DFT results

VOF2 (space group P21/c, #14); r2SCAN meta-GGA; lattice constant a 5.263 Å; lattice constant b 5.083 Å; c lattice constant 7.378 Å
ZrPd3 (space group I4/mmm); r2SCAN meta-GGA; density of states within about 0.4 eV of the Fermi energy 0.425 states/eV per atom
ordered LiTa0.5Nb0.5O3 (space group Pmm2, #25); HSE12s; calculated largest spacing between adjacent energy levels near the Fermi level 3.764 eV; calculated electronic gap between occupied and empty levels 3.764 eV
LaSeF (space group P63/mmc, #194), (11-20) slab, 8.4 Å film; DFT (PBEsol); ionization energy 4.97 eV
Ag2V2TiS6 (space group C2/m, #12), (110) slab, 9.5 Å film; OFR2; calculated E_gap 0.00 eV
Pd2Si (space group P4/nmm, #129); DFT-LDA (remark: doubtful: it includes the strain energy of another functional's geometry); ΔEf -0.66 eV atom⁻¹; vs experiment: Pd2Si (P-62m): formation enthalpy = -240 kJ/mol (298 K)
HfTi2O, (100)-oriented film, about 9 Å thick (on the ordered crystal's own axes), with Mo for the outermost Ti; mBEEF; work function 3.97 eV
HfRuGa5 (space group P4/mmm, #123), Ru_Ga^× center (11-fold site), 28-atom cell, from the pure elements; r2SCAN meta-GGA; formation enthalpy 0.59 eV
Hg2ZnSe3 (space group P3m1, #156), (11-20) slab, 8.4 Å film; r2SCAN meta-GGA; specific surface energy 0.20 J/m²
Ag2Cu2TeO6 (space group C2/m, #12), (010) slab, 13.2 Å film; HSE06 hybrid DFT (remark: not the ground state); ionization energy 5.74 eV
PtNiCu2Al6 (space group Cm, #8), (010) slab, 4.1 Å film; DFT-LDA; calculated E_gap 0.00 eV
Sr2PdZn3Ga4 (space group C222, #21), Pb_Ga center (site 2 of 3), 1 in 12; WC; density of states within about 0.4 eV of the Fermi energy 0.426 states/eV per atom
LaPtAuAl2 (space group P4/nmm, #129); GAM; density of states within about 0.2 eV of the Fermi energy 0.685 states/eV per atom
IrCoCuAl (space group F-43m, #216), (110) slab, 8.2 Å film; HSE06 hybrid DFT; work function 4.67 eV
Cs4KH5 (space group R-3m), (11-20) surface, 8.6 Å film; HSE06 hybrid DFT; calculated minimum vertical band gap 2.948 eV
MgTiIrRh (space group F-43m, #216), Mg_Ir^× center, 32-atom cell, from the pure elements; r2SCAN+SOC (remark: doubtful: it includes the strain energy of another functional's geometry); formation enthalpy 2.44 eV
LuSbI6 (space group C2, #5), Br_I center (site 3 of 3), 1 in 24; r2SCAN+D3(BJ)-ATM; substitution energy -0.43 eV
Cr3C2 (space group R-3c), (0001) surface, 9.1 Å film; DFT (PBEsol); specific surface energy 3.27 J/m²
AcTlSe2 (space group R-3m, #166), (11-20) slab, 4.5 Å film; HSE06 hybrid DFT; calculated minimum vertical band gap 2.857 eV
D4-ordered AgSbTe2, (110) slab, 9.0 Å film; PET-OMAD-S (machine-learned potential); specific surface energy 0.23 J/m²
SrCu2AsSb (space group P4/nmm, #129), Bi_Sb center, 1 in 8; r2SCAN meta-GGA; substitution energy 0.60 eV
InGaB2P4 (space group Amm2), Pb substituting for In, 1 in 4; HSE06 hybrid DFT; calculated electronic gap between occupied and empty levels 0.000 eV
Ga2AlP2Sb (space group Imm2); DFT (PBEsol); average electron effective mass 0.20 mₑ
SrMg2Rh (space group Cmcm), Li substituting for Mg, 1 in 16; HSE06 hybrid DFT; density of states within about 0.4 eV of the Fermi energy 0.410 states/eV per atom